Crystal, Space group, System, Method, Result
NbSi₄C₃Ge₂, #156, -, DFT (LDA), N(E) within ~0.2 eV of E_F 0.383 states/eV per atom
YNbCoAu, #38, -, DFT (LDA), N(E) within ~0.2 eV of E_F 0.534 states/eV per atom; mean carrier speed at the Fermi energy 3.428 10⁵ m/s
Ni₂CuSn, #216, under an applied pressure of 4.5 GPa, DFT-PBEsol, N(E) within ~0.2 eV of E_F 0.529 states/eV per atom; mean carrier speed at the Fermi energy 6.407 10⁵ m/s
CrHfCN, #123, -, LAK, N(E) within ~0.2 eV of E_F 0.207 states/eV per atom; mean carrier speed at the Fermi energy 6.609 10⁵ m/s; DOS spin polarization near E_F 37.42 %; largest local magnetic moment (spin contribution) 2.600 μ_B